Simulation summary

Ba2Pt (space group R-3m) was studied in vdW-DF3-opt1, where its volume equals 42.4 Å³/atom.
Zr2SiGeO8 (space group I-4m2) was studied in TPSS, where its volume equals 11.6 Å³/atom.